1. Ti₂CGe MAX phase: PBEsol N(E) within ~0.4 eV of E_F 0.424 states/eV per atom
2. (110) B2 TiZn surface, 10.9 Å film: PBEsol mean nearest-neighbour distance 2.685 Å, separation of the film's two opposite outermost atomic planes 8.792 Å, shortest interatomic contact 2.685 Å
3. ordered Sb₂Se₁.₅Te₁.₅ in P1̄, No. 2, Br_{Se} (3-fold site), 1 in 9: r2SCAN+rVV10 calculated energy gap between occupied and unoccupied states 0.000 eV
4. (112̄0) SrZrBi₂ surface in R3̄m, No. 166, 6.5 Å film: PBEsol surface energy γ 0.80 J/m²